{"compound": "CdSnSeTe (11-20) surface", "space_group": "R3m", "system": "4.3 Å slab", "method": "PBEsol", "surface formation energy [J m⁻²]": 0.2}
{"compound": "Sc2GeSiO7", "space_group": "Cm", "system": "substitutional N on the O site (site 3 of 5), with 14.3% nitrogen", "method": "r²SCAN", "remark": "doubtful", "highest spin magnetic moment among all atomic sites [μB]": 0.581}
{"compound": "Zr3RuW2Si3 (010) surface", "space_group": "Amm2", "system": "18.3 Å slab", "method": "PBE", "density of states within about 0.2 eV of the Fermi energy [states/eV per atom]": 0.682}
{"compound": "Mg5ZnO6", "space_group": "P2/m", "system": "substitutional Sb on the Zn site, 1-in-4 replacement", "method": "revPBE+D3(BJ)", "remark": "doubtful: it includes the strain energy of another functional's geometry", "substitution energy [eV]": 5.2}
{"compound": "ZrNiAl", "space_group": "P-62m", "method": "PW91", "density of states within about 0.4 eV of the Fermi energy [states/eV per atom]": 0.568}
{"compound": "BaSrCeSnO6", "space_group": "Pmmm", "method": "PBEsol", "mean atomic volume [Å³/atom]": 15}
{"compound": "KTiSn2O6", "space_group": "Amm2", "method": "MACE-MPA-0 (machine-learned potential)", "heat of formation [eV per atom]": -2.0}
{"compound": "rutile-type CrO2", "method": "SCAN", "density of states within about 0.4 eV of the Fermi energy [states/eV per atom]": 0.232, "near-EF spin polarization [%]": 99.98, "highest spin magnetic moment among all atomic sites [μB]": 2.253}
{"compound": "1T-SnSe2", "observed": "smallest direct gap = 1.62 eV (CdI2 type, single crystal, 300 K, forbidden direct transitions, optical absorption edge)", "method": "HSEsol", "theoretical smallest direct gap [eV]": 1.469}
{"compound": "CrGaS2Br2", "space_group": "Pmm2", "method": "rev-vdW-DF2", "lattice constant a [Å]": 3.551, "lattice parameter b [Å]": 4.819, "lattice constant c [Å]": 7.965, "ρ [g/cm³]": 4.212, "avg. NN distance rNN [Å]": 2.453, "average layer spacing d_avg [Å]": 7.965}
{"compound": "Sr2ZrSnO6 (100) surface", "space_group": "I4/m", "system": "5.8 Å slab", "method": "PBE", "surface formation energy [J m⁻²]": 0.9}
{"compound": "TaW6", "space_group": "I4/mmm", "method": "AM05", "density of states within about 0.4 eV of the Fermi energy [states/eV per atom]": 0.395}
{"compound": "Y2ScAlO6", "space_group": "R3", "method": "PBEsol", "mean atomic volume [Å³/atom]": 11}
{"compound": "NiAs-type CrSb (11-20) surface", "system": "8.0 Å slab", "method": "PBE", "magnetic moment [Bohr magnetons per atom]": 1.5}
{"compound": "LiBGeO4", "space_group": "I-4", "system": "neutral Li-on-Ge antisite, 35-atom cell", "method": "PBE", "total magnetic moment per cell [μB]": 3, "highest spin magnetic moment among all atomic sites [μB]": 0.454}
{"compound": "trigonal SbI3", "system": "two-dimensional crystal, 1 monolayer", "observed": "bulk SbI3 (R-3): band gap = 2.3 eV", "method": "HSE06@PBE", "theoretical smallest direct gap [eV]": 2.991}